Calculated properties

r2SCAN+rVV10 gives a single Ir adatom on Ir(111) under 3% of biaxial tension a dTS(ad–Ir), shortest, lowest-barrier hop of 2.38 Å, a height h at the TS of the most favorable hop, above the top atom of the clean surface of 1.76 Å, a Bader charge at the saddle point for the most favorable hop of -0.06 e and an absolute value of the Hirshfeld-projected spin moment on the adatom, easiest-hop TS of 1.36 μB.

r2SCAN+rVV10 predicts that a single Ru adatom on Ir_1ML/Ru(0001) (pseudomorphic) (remark: functionals disagree on its spin; the added element's arrangement is assumed) has a dTS(ad–Ir), shortest, lowest-barrier hop of 2.43 Å, a height h at the TS of the most favorable hop, above the top atom of the clean surface of 1.97 Å, a Bader charge at the saddle point for the most favorable hop of 0.35 e and an absolute value of the Hirshfeld-projected spin moment on the adatom, easiest-hop TS of 2.48 μB.